Computed values

With PET-OMat-S (machine-learned potential), we obtain for orthorhombic ScHfNi2 (Cmmm) a maximum zone-centre vibrational frequency of the computational cell of 230.8 cm^-1.
With HSE06, we obtain for monoclinic Ti4Co7Ni (P2/m) (pressurized to 10 GPa) a density of states within about 0.4 eV of the Fermi energy of 0.854 states/eV per atom.
Calculations on tetragonal GaAl2P3 (I-4m2) with PBE0 yield a calculated E_g^dir of 3.275 eV.
Calculations on tetragonal InAl4As4Sb (I-4m2) with PBEsol+SOC yield a calculated E_g^dir of 0.683 eV.
Calculations on monoclinic BaBi2O4 (C2/m) (+2.4% biaxial strain in (100), no Poisson relaxation) with r²SCAN+D3(BJ) yield an energy relative to the unstrained structure of 5.633 meV atom⁻¹ and a half-trace of the in-plane stress tensor (compression negative) of 1.847 GPa.
Calculations on tetragonal RhPt3 (I4/mmm) with r²SCAN+rVV10 yield a mean atomic volume of 14.8 A^3/atom.
Calculations on triclinic HgGaAlTeS2Se (P1) with HSE06 (remark: doubtful: it includes the strain energy of another functional's geometry) yield a mixing enthalpy with respect to P1 HgGaAlS3Se and P1 HgGaAlTe3Se of 11.78 meV atom⁻¹.
Calculations on Co4PtNi (P6/mmm) (at 3 GPa) with BLYP yield a net magnetization of 1.32 μB/atom.
With r²SCAN, we obtain for SiC (Imm2) (+3% biaxial strain in the (001) plane, other dimensions held) an energy relative to the unstrained structure of 32.97 meV atom⁻¹ and a half-trace of the in-plane stress tensor (compression negative) of 14.70 GPa.
With PBEsol, we obtain for rhombohedral Ru2Ag (R32) a mean atomic volume of 14.3 A^3/atom.
Calculations on TiVMoPt (F-43m) with SG4 yield an incompressibility of 231 GPa.
With PET-MAD-S 1.6 (machine-learned potential), we obtain for monoclinic Cu2ZnGeSe3Te (Cm) a Voigt–Reuss–Hill shear modulus of 26.04 GPa, an E_Hill of 68.23 GPa, a maximum zone-centre vibrational frequency of the computational cell of 242.0 cm^-1, a ν (Hill average) of 0.310, a longitudinal sound velocity v_l (polycrystalline) of 4.090 km s⁻¹ and a transverse elastic wave velocity in the polycrystal of 2.146 km s⁻¹.
Calculations on monoclinic MoGeO2 (C2/m) (-2% (010) biaxial strain) with LDA yield a lowest ω_opt(Γ) (< 0 if imaginary) of 72.93 cm^-1.
With SG4, we obtain for Zn2Sn2As3Sb (C2) a formation enthalpy of -0.07 eV per atom.
Calculations on rhombohedral Ag2SnBr6 (R-3) (pressurized to 4 GPa) with rVV10 yield a lowest ω_opt(Γ) (< 0 if imaginary) of 29.36 cm^-1.
With HSE06, we obtain for BaSrAg2S2Se (Cm) (at 2 GPa) a calculated E_g of 1.89 eV.
With HSE06, we obtain for orthorhombic CoPt3Si8 (Cmmm) a Debye temperature Θ_D from the average sound velocity of 303.5 K.
Calculations on Zn2GeSiAs4 (I-4) with PBEsol (remark: doubtful) yield a conduction-band effective mass of 0.05 m0.
With r²SCAN, we obtain for cubic VRh3 (Pm-3m) (-1.2% strain applied along the [001] axis) a density of states within about 0.2 eV of the Fermi energy of 0.552 states/eV per atom, an avg. Fermi velocity v_F of 5.128 10⁵ m/s, an energy relative to the unstrained structure of 1.952 meV atom⁻¹ and a uniaxial stress (tension positive) of -3.908 GPa.
Calculations on orthorhombic Nb3Ag2 (Fmmm) with r²SCAN+D3(BJ)-ATM yield a density of states within about 0.4 eV of the Fermi energy of 0.606 states/eV per atom.
With PBEsol+SOC, we obtain for tetragonal SrCu2S2 (I4/mmm) a calculated E_g of 0.91 eV.
With AK13, we obtain for In5Ga2As7 (I-4m2) a conduction-band effective mass of 0.05 m0.
With PBEsol, we obtain for monoclinic CuMgBi (C2/m) (remark: without LO-TO splitting) a highest optical phonon frequency at Γ of 248 cm^-1.
With LDA, we obtain for rhombohedral LuLaC2 (R-3m) (lattice parameters set to LuLaO2 values) a density of states within about 0.2 eV of the Fermi energy of 1.219 states/eV per atom.
With HSE06, we obtain for triclinic BeCu2SnSeS3 (P1) (pressurized to 20 GPa) a calculated E_g^dir of 2.126 eV.
Calculations on cubic Ir4N (Pm-3m) (lattice parameters set to Co4N values) with r²SCAN yield a density of states within about 0.2 eV of the Fermi energy of 0.850 states/eV per atom.
Calculations on HfSn3SSe7 (P3m1) with vdW-DF2 yield a mean atomic volume of 29.0 A^3/atom.
Calculations on trigonal Sc3VP4 (P3m1) with PBEsol (remark: without LO-TO splitting) yield a highest optical phonon frequency at Γ of 376 cm^-1.
Calculations on hexagonal PdAg3 (P63/mmc) with TASK yield a density of states within about 0.2 eV of the Fermi energy of 0.245 states/eV per atom.
Calculations on rhombohedral Pb3SnSTe3 (R3m) (-2% strain applied along the [0001] axis) with AM05 yield a mean atomic volume of 30.7 A^3/atom.
With PBEsol, we obtain for Cs2Ba2AsSb (P4mm) (at 0.5 GPa) a calculated E_g^dir of 0.980 eV.
With SG4, we obtain for hexagonal BaMgCd (P-6m2) (lattice parameters set to BaMgAg values) a ρλ figure of merit for basal-plane transport of 15.70 10⁻¹⁶ Ω m² and a ρλ along the c-axis of 14.10 10⁻¹⁶ Ω m².